Computed values

compound	space group	system	theory	remark	conduction band minimum below the vacuum level [eV]
ScBiTe₃	R3m, no. 160	sheet, 2-layer	HSE06+D3	doubtful	5.70